DFT results

Sc3Mn2PtGe3 in Amm2, FM state by vdW-DF2 => DOS within ~0.2 eV of EF 0.816 states/eV per atom, degree of spin polarisation around EF -29.42 %, maximum spin magnetic moment on a single atom 2.530 μB